Computed values

We ran PBE on AlVO4 (I-4m2) and found that its wavenumber of the lowest-lying optical phonon at the Brillouin zone centre (negative if imaginary) is -300.7 cm⁻¹.
When TaWIr2 (P4/mmm, No. 123) is calculated with MACE-MPA-0 (machine-learned potential), the wavenumber of the lowest-lying optical phonon at the Brillouin zone centre (negative if imaginary) is 68.13 cm⁻¹.
We ran PBEsol on Ge3Si (P3m1, No. 156) and found that its wavenumber of the lowest-lying optical phonon at the Brillouin zone centre (negative if imaginary) is 49.50 cm⁻¹.
We ran PBEsol on B4AsN3 (P-43m, No. 215) and found that its wavenumber of the lowest-lying optical phonon at the Brillouin zone centre (negative if imaginary) is 365.2 cm⁻¹.
When a two-dimensional structure of MoSSe (+3% in-plane biaxial strain) is calculated with PET-OMat-S (machine-learned potential), the wavenumber of the lowest-lying optical phonon at the Brillouin zone centre (negative if imaginary) is 195.3 cm⁻¹.
When HfTi2Ni2Si3 (Pm, No. 6) is calculated with PET-OMat-S (machine-learned potential), the wavenumber of the lowest-lying optical phonon at the Brillouin zone centre (negative if imaginary) is 95.74 cm⁻¹.
We ran PBEsol on KAgTe (P4/nmm, No. 129) and found that its wavenumber of the lowest-lying optical phonon at the Brillouin zone centre (negative if imaginary) is 15.26 cm⁻¹.
When Na3AgS2 (Ibam) (+1% biaxial strain in the (001) plane) is calculated with PBEsol, the wavenumber of the lowest-lying optical phonon at the Brillouin zone centre (negative if imaginary) is 21.87 cm⁻¹, the relative permittivity εr (electronic contribution, averaged over directions) is 4.176 and the mean long-wavelength refractive index is 2.043.
When half-Heusler ZrCoAs is calculated with PBE, the wavenumber of the lowest-lying optical phonon at the Brillouin zone centre (negative if imaginary) is 211.9 cm⁻¹, the relative permittivity εr (electronic contribution, averaged over directions) is 18.40, the mean long-wavelength refractive index is 4.290 and the double refraction (ne − no) is 0.000.
We ran PBEsol on Mg2AsCl (P3m1, No. 156) ((0001) biaxial strain, ε = +2.4%) and found that its wavenumber of the lowest-lying optical phonon at the Brillouin zone centre (negative if imaginary) is 64.12 cm⁻¹.
We ran SevenNet-l3i5 (machine-learned potential) on hexagonal K3Sb (+2% (0001) biaxial strain, out-of-plane dimension fixed) and found that its wavenumber of the lowest-lying optical phonon at the Brillouin zone centre (negative if imaginary) is 29.96 cm⁻¹.
We ran Stillinger-Weber (force field) on Hg2SeTe (R3m, No. 160) (P = 3 GPa) and found that its wavenumber of the lowest-lying optical phonon at the Brillouin zone centre (negative if imaginary) is 40.99 cm⁻¹.
We ran PBE on NiAl2 (Immm) (-2.4% biaxial strain in the (001) plane, other dimensions held) and found that its wavenumber of the lowest-lying optical phonon at the Brillouin zone centre (negative if imaginary) is 218.0 cm⁻¹.
We ran GFN1-xTB (tight binding) on SnSi3C4 (Amm2, No. 38) (uniaxial strain ∥ [100]: -0.8%) and found that its wavenumber of the lowest-lying optical phonon at the Brillouin zone centre (negative if imaginary) is 140.4 cm⁻¹.
When HfTiO4 (P-4m2, No. 115) (at the lattice parameters of HfZrO4) is calculated with MACE-MPA-0 (machine-learned potential), the wavenumber of the lowest-lying optical phonon at the Brillouin zone centre (negative if imaginary) is -158.1 cm⁻¹.
When Al4P2AsSb (Pmm2) (at 2 GPa) is calculated with PBEsol, the wavenumber of the lowest-lying optical phonon at the Brillouin zone centre (negative if imaginary) is 64.45 cm⁻¹.
When TiAl3C3 (P63/mmc, No. 194) is calculated with PET-OMAD-S (machine-learned potential), the wavenumber of the lowest-lying optical phonon at the Brillouin zone centre (negative if imaginary) is 110.8 cm⁻¹.
We ran GFN1-xTB (tight binding) on InAl2BAs4 (R3m) and found that its wavenumber of the lowest-lying optical phonon at the Brillouin zone centre (negative if imaginary) is -37.91 cm⁻¹.
We ran MACE-MPA-0 (machine-learned potential) on CuIO3 (P63, No. 173) (remark: doubtful: it relaxed to a cell whose proportions differ from the given one's by over 8%) and found that its wavenumber of the lowest-lying optical phonon at the Brillouin zone centre (negative if imaginary) is 64.84 cm⁻¹.
We ran PET-OMat-S (machine-learned potential) on ZrTa2W2C5 (Imm2, No. 44) and found that its wavenumber of the lowest-lying optical phonon at the Brillouin zone centre (negative if imaginary) is -28.06 cm⁻¹.
We ran MACE-MPA-0 (machine-learned potential) on TaOTe (Cmmm, No. 65) and found that its wavenumber of the lowest-lying optical phonon at the Brillouin zone centre (negative if imaginary) is -116.5 cm⁻¹.
We ran PET-OMat-S (machine-learned potential) on Sr2GaAl2Ge (Pmm2, No. 25) and found that its wavenumber of the lowest-lying optical phonon at the Brillouin zone centre (negative if imaginary) is 72.43 cm⁻¹.
When ZnTiO3 (Pm-3m, No. 221) (P = 8 GPa) is calculated with PET-OMAD-S (machine-learned potential), the wavenumber of the lowest-lying optical phonon at the Brillouin zone centre (negative if imaginary) is -267.1 cm⁻¹.
When ScTaMn4 (P-6m2, No. 187) is calculated with PET-OMat-S (machine-learned potential), the wavenumber of the lowest-lying optical phonon at the Brillouin zone centre (negative if imaginary) is 77.23 cm⁻¹.